DFT results

Cu1 Ga1 Mn1 Ni3 [C2]
functional: DFT-r2SCAN
formation enthalpy: -0.19 eV atom⁻¹